formula & space group & method & shear modulus [GPa] & modulus of elasticity [GPa] \\
\hline
Y$_2$NiGaSn$_5$ & Amm2, No. 38 & r2SCAN & 42 & 106 \\